First-principles data

compound; symmetry; case; functional; result; measured
tetragonal LaYSbC₂; #107; in the unit cell of LaYSbO₂; SCAN; mean density of states in a window of roughly ±0.2 eV centred on EF 0.894 states/eV per atom; -
hexagonal vanadium disilicide; -; -; DFT-PBEsol; E_form -0.59 eV per atom; formation enthalpy -125.6 kJ/mol, or -0.4339 eV/atom (hexagonal)